First-principles data

1. a free-standing (001) film of 6 cation layers cut from polar orthorhombic (Pca21) HfO2, polar axis c, 1×2 cell, with 2 × (OH⁻ added on the positive face and H⁺ added on the negative face), doped with 2 Nd for Hf and 1 O vacancy per 52 Å² cell, dopants in the outermost cation layer at the polarization's negative face: one-shot HSE06 on r²SCAN+rVV10 orbitals and geometries (remark: not checked against measurements) solution energy (taking up hexagonal Nd2O3 and giving off monoclinic HfO2) -0.681 eV per Nd